DFT results

TiN(111), with a full layer of O in the places of the next N, and H on one O in three, carrying the product of O-H* + Ru(EtCp)(NC4H4) → O-Ru(EtCp)* + pyrrole, reaction Ru(EtCp)* + H2 → RuH* + EtCpH, 0.93 nm² cell by optB88-vdW//r2SCAN+rVV10 (remark: not checked against measurements; the precursor's own reaction is doubtful) => reaction energy from the separated reactants to the separated products 2.74 eV
a-HfO2 (6.7 OH/nm²), reaction C8H11O3Si* + H2O → C8H12O3Si + OH* at a full inhibitor layer of trimethoxy(phenyl)silane (bound by SiPh(OMe)3 + H* → SiC8H11O2* + CH4O; 2.5 per nm²), 1.19 nm² supercell by rev-vdW-DF2//r2SCAN+rVV10 (remark: r2SCAN+rVV10 missed its lab check on layers' densities and losses; one patch of a glass that a learned potential made) => reaction energy from the separated reactants to the adsorbed products 0.41 eV, reaction energy from the separated reactants to the separated products 0.81 eV, energy required to desorb the gaseous product 0.39 eV
bare Ru(0001), reaction C7H18NSi* + H2 → SiMe3(NEt2) + H* at a full inhibitor layer of (diethylamino)trimethylsilane (bound by SiMe3(NEt2) → SiC7H18N* + ½ H2; 1.9 per nm²), 1.57 nm² cell by rev-vdW-DF2//r2SCAN+rVV10 (remark: r2SCAN+rVV10 missed its lab check on layers' densities and losses) => reaction energy from the separated reactants to the adsorbed products -0.36 eV
bare Mo(110), reaction [C4H11O3Si]H* + MoO2Cl2 → [C4H11O3Si]MoO2Cl* + HCl at a full inhibitor layer of butyltrihydroxysilane (bound by Si(nBu)(OH)3 → SiC4H11O3* + ½ H2; 5.2 per nm²), 1.54 nm² cell by optB88-vdW//r2SCAN+rVV10 (remark: not checked against measurements; the reference layer relaxed to a lower form) => reaction energy from the separated reactants to the separated products 0.10 eV